Simulation summary

With r2SCAN, we obtain for tetragonal intermetallic W2Al (I4/mmm) a volume of 16 Å3/atom.
Calculations on orthorhombic NbZr2C (niobium zirconium carbide) (Cmcm) ((010) biaxial strain, ε = +3%) with HSEsol (remark: without LO-TO splitting) yield a top zone-centre optical mode of 488 cm-1.